Computed values

According to ωB97M-V/SMD//B3LYP-D4, breaking of the Ta–O bond in the Ta2O5 model compound TaO(OH)2-OTaO(OH)2 by the HO2⁻ ion (its O–O bond remaining unbroken) under aqueous conditions (3 additional explicit water molecules, 1 M etchant, pathway in which the metal first binds the incoming group) (remark: this method missed its lab check; no saddle was found, so a constrained structure stands in for it; includes the metal's uptake of water; the metal may hold too few waters; forms with a further bridge, which can be much lower, were left out) has a free energy of TS5 (Ta-O bond breaking) at 25 °C with respect to the separated reactants of -106.8 kJ/mol.